Fe3O4 in Pm; r²SCAN+U; maximum local magnetic moment 3.93 μ_B; magnetisation μ_0M 0.69 T; energy of the lowest non-ferromagnetic order relative to the ferromagnetic state -174 meV per magnetic atom [lab value: Fe3O4 (Fd-3m): ordered moment = 3.7 μB (powder, for Fe, 298 K, B (octahedral) site, room temperature uncertain); Fe3O4 (magnetite, Fd-3m): saturation magnetisation = 0.6 T (saturation)]
GdScO3 in Cmcm; r2SCAN meta-GGA (remark: the magnetic order is undecided); magnetic moment 0.00 μ_B/atom
Nb8Si in P4/mmm; r2SCAN meta-GGA; mean atomic volume 17.6 Å3/atom
Mg3NF3 in Pm-3m; HSE06 hybrid DFT; calculated E_g (direct) 5.36 eV
Ni4Co3H3 in R-3m, double counting: fixed, bands: r2scan, kelvin: 600; r²SCAN+DMFT at 600 K with a fixed double counting, paramagnetic; paramagnetic DMFT band gap 0.0 eV; max. long-lived local moment m_z (DMFT, PM phase) 0.61 μ_B; largest DMFT instantaneous local moment m_inst along the spin quantisation axis 1.52 μ_B
Au2V5Nb in P-4m2; r2SCAN meta-GGA; density 10.10 g/cc; formation energy with respect to competing phases 11 meV atom⁻¹; cohesive energy (E_coh) 4.70 eV atom⁻¹; N(E_F) 0.94 per eV per atom
YZrSiO8P in I-4m2; r2SCAN meta-GGA; density 4.47 g/cc; formation energy with respect to competing phases 27 meV atom⁻¹; cohesive energy (E_coh) 6.72 eV atom⁻¹
NiLu2O4 in Cmc21; r²SCAN+U; density 9.61 g/cc; formation energy with respect to competing phases 112 meV atom⁻¹
FeTi2B6 in P6/mmm; r2SCAN meta-GGA; shear modulus μ 217 GPa; elastic modulus (E) 506 GPa
AgNiSr in P21/m; r2SCAN meta-GGA; enthalpy of formation -0.10 eV atom⁻¹
Be4LiP3 in I-4m2, (001) surface plane; r2SCAN meta-GGA (remark: may be polar); surface energy per unit area 1.24 J/m2
Fe3MnTa2 in R-3m; r2SCAN meta-GGA; calculated energy gap 0.00 eV